DFT results

We ran r2SCAN+rVV10 on FeMnSe$_{2}$ (space group P$\bar{4}$m2) and found that its shear modulus G is 16.7 GPa, its Young's modulus E is 40.8 GPa, its lateral contraction ratio ν is 0.22, its theoretical density is 5.06 g/cc, its bulk modulus is 22.0 GPa and its universal elastic anisotropy index is 1.3.